| compound | system | method | remark | Arrhenius activation energy at 250 °C, relative to the adsorbed state [eV] | base-10 logarithm of the unimolecular rate constant from the adsorbed state in s⁻¹ at 250 °C | log10 of the reaction probability per impingement at T = 250 °C |
|---|---|---|---|---|---|---|
| amorphous SiO2 surface bearing 4.1 OH groups per nm² | reaction Ru(cymene)(chd) → Ru(cymene)* + chd (with further changes of bonds; Ru(cymene)(chd) = (1,3-cyclohexadiene)(p-cymene)ruthenium), in-plane cell area 1.45 nm², pressure of the gas 10 Pa | transition-state theory on optB88-vdW//r²SCAN+rVV10 | r2SCAN+rVV10 missed its lab check on sticking probabilities; a lower path may exist; one patch of a glass that a learned potential made; other bonds change too; the products lie above the transition state; the saddle may be that of another motion; the slab has a lower form; with estimated vibrations | 1.61 | -3.4 | -9.3 |